Simulation summary

inward diffusion of N at the Mo(111) surface, the most weakly bound atom of an adsorbed layer of 5.8 N atoms/nm² (3 per cell), with the others left on the surface, from its most stable site up to 2.15 Å deep to that 2.15 to 4.3 Å deep / r2SCAN+rVV10 + harmonic transition-state theory on rescaled rev-vdW-DF2 geometries and vibrations (remark: not checked against measurements) / lg(k/s⁻¹) at 200 °C -5.0 / lg(k/s⁻¹) at 300 °C -1.8 / lg(k/s⁻¹) at 400 °C 0.4